{"formula": "Nb₂Pd₃S₈", "sg": "Pbam", "xc": "r²SCAN with independent particles and HSE06's gap", "maximum theoretical power conversion efficiency (PCE) of a solar absorber layer 100 nm thick [%]": 24.8}
{"formula": "Pt₃V₂Se₈", "sg": "Pbam", "xc": "r²SCAN with independent particles and HSE06's gap", "maximum theoretical power conversion efficiency (PCE) of a solar absorber layer 100 nm thick [%]": 22.5}
{"formula": "NaAs", "sg": "P2₁/c", "xc": "r²SCAN with independent particles and HSE06's gap", "maximum theoretical power conversion efficiency (PCE) of a solar absorber layer 100 nm thick [%]": 22.9}
{"formula": "Ba₂SbCl", "sg": "R3̄m", "xc": "an independent-particle absorption spectrum (r²SCAN+rVV10, shifted to HSE06's gap)", "maximum theoretical power conversion efficiency (PCE) of a solar absorber layer 100 nm thick [%]": 22.9, "birefringence Δn at 589 nm": 0.257, "real part of the complex refractive index at 589 nm": 2.87, "computed absorption onset offset E_onset − Eg [eV]": 0.14}